First-principles data

compound & space group & case & method & remark & result \\
\hline
SrRh2Zn2 & I4/mmm & neutral Zn-on-Rh antisite (6-fold site), 30-atom cell & r2SCAN+SOC & - & density of states within about 0.4 eV of the Fermi energy 0.521 states/eV per atom \\
PdZrHfS6 & No. 1 & - & PET-MAD-S 1.6 (machine-learned potential) & - & Hill-averaged shear modulus G_H 19.92 GPa; VRH-averaged elastic modulus E 48.30 GPa; highest Γ-point phonon frequency of the simulation cell 475.0 cm⁻¹; E_mix (ref. Zr2PdS6 and Hf2PdS6, both P-1) 0.069 meV per atom; Poisson's ratio (Hill) 0.212; aggregate compressional wave velocity V_P 3.389 km/s \\
ScSbO4 & No. 14 & (001) facet, 5.3 Å thick film & HISS & - & electron affinity (EA) 3.8 eV \\
Mo3TaSe7Te & No. 156 & Br at the Te position (BrTe), 1 out of 4 & DFT-LDA & doubtful: the cells may differ in a second way, such as a distortion that only some of them made, so their differences needn't come from the stated change & density of states within about 0.4 eV of the Fermi energy 0.268 states/eV per atom \\